PET-OMAD-S (machine-learned potential) gives the Y-Pt-Ga-Sn compound Y4Pt4GaSn (P4/m, #83) a ΔE_f of -1.08 eV/atom. r2SCAN gives In2Al3As4Sb (Imm2) an electron band mass of 0.09 m₀. HSE12 predicts that the ordered Sc0.5In0.25Al0.25N (1 1 0) surface (P4/mmm, #123) (film 4.4 angstroms in thickness) has an ionization energy of 4.59 eV. HSE06 gives the point defect As_Sb in barium gold gallium antimonide Ba2Au4Ga3Sb (P-4m2, #115) (1 of 4 replaced) an average DOS within approximately ±0.4 eV of the Fermi level of 0.416 states/eV per atom. MS-PBEl predicts that the (110) surface of MgLaYAg (P4mm) (5.3 Å film) has a workfunction of 3.48 eV. WC gives the (1 0 0) face of yttrium aluminum oxide YAl3O6 (C2/c, #15) (film 9.6 angstroms in thickness) an ionization energy of 5.02 eV. SevenNet-0 (machine-learned potential) predicts that ordered Rb0.75K0.25CO (Amm2, #38) has a VRH shear modulus G of 11.54 GPa, a Hill Young's modulus E_H of 28.86 GPa, a maximum zone-centre phonon frequency ω_max of the modelled cell of 2306 cm-1, a Poisson's ratio ν_H in the Hill approximation of 0.250, a polycrystalline longitudinal sound velocity of 3.696 km s⁻¹ and a transverse elastic wave velocity in the polycrystal of 2.134 km s⁻¹. r2SCAN gives the indium gallium aluminum phosphide In3GaAl2P6 (Cm, #8) a unit-cell parameter a of 17.55 Å, a unit-cell parameter b of 4.014 Å and a unit-cell parameter c of 8.036 Å. HSE12 predicts that a (110) surface slab of Y-Sc-Ag-Cu compound YScAgCu (about 10 Å thick, with lanthanum in place of the outermost yttrium) has a workfunction of 3.06 eV. HSE06 gives the Zr8C3N2 (1 1 0) surface (C2/m, #12) (film 5.6 angstroms in thickness) (remark: doubtful: it includes the strain energy of another functional's geometry) a γ_surf of 2.21 J m-2. HISS predicts that a neutral Au vacancy (next to 1 Au and 7 In) in Au3In4 (C2/m) (28-atom cell) has an average DOS within approximately ±0.4 eV of the Fermi level of 0.331 states/eV per atom. r2SCAN gives a (100) surface slab of potassium copper oxide KCuO2 (about 9 Å thick, with rubidium in place of the outermost potassium) an electron affinity χ of 2.68 eV. r2SCAN predicts that the point defect v_Tl (q = 0) in TlRbClBr (P4/mmm, #123) (32-atom supercell, referenced to the pure elements) has a formation enthalpy of 2.40 eV. LDA gives the point defect N_i (q = 0) in ordered Sc2In0.5Ga0.5N (P-6m2, #187) (32-atom supercell, referenced to the pure elements) (remark: doubtful: it includes the strain energy of another functional's geometry) a formation enthalpy of -1.73 eV. PBEsol gives the (11-20) face of Ag-Pd-Sn compound Ag2PdSn (P-6m2, #187) (film 6.0 angstroms in thickness) a workfunction of 4.40 eV. BEEF-vdW gives the Mg-La-Sc-Pd compound MgLaSc2Pd4 (R-3m, #166) (remark: doubtful: it includes the strain energy of another functional's geometry) a ΔE_f of -0.77 eV/atom. r2SCAN+D3(BJ) predicts that the point defect Pt_i (q = 0) in strontium platinum hydride Sr2PtH4 (I4/mmm, #139) (35-atom supercell, referenced to the pure elements) has a formation enthalpy of -0.11 eV. r2SCAN+D4+SOC predicts that a sheet of H2HgNCl (Pmma) (2 layers) has an electron affinity χ of 6.16 eV. r2SCAN+rVV10 gives the point defect Pb_Lu in fergusonite NbLuO4 (1 of 4 replaced) a substitutional energy of 8.31 eV. r2SCAN gives the point defect v_Te (q = 0) in a sheet of ordered MoSe1.5Te0.5 (36 atoms per supercell) (remark: doubtful) an electron affinity χ of 4.60 eV. PBEsol predicts that the (11-20) face of nickel platinum oxide NiPtO3 (R-3, #148) (film 7.7 angstroms in thickness) (remark: not the ground state) has a maximum spin magnetic moment on a single atom of 1.283 μ_B. MS0 gives the manganese carbide Mn3C2 (R-3c, #167) (remark: doubtful: it includes the strain energy of another functional's geometry) a ΔE_f of 0.06 eV/atom. PET-OMAD-S (machine-learned potential) predicts that a neutral Bi interstitial in Pd3Bi2S2 (I213) (28-atom cell, from the pure elements) has a formation enthalpy of 2.38 eV. optB88-vdW gives the (0 0 1) face of Ta-W-Mo compound TaW4Mo (P21/m, #11) (film 15.5 angstroms in thickness) (remark: doubtful: it includes the strain energy of another functional's geometry) a γ_surf of 3.34 J m-2.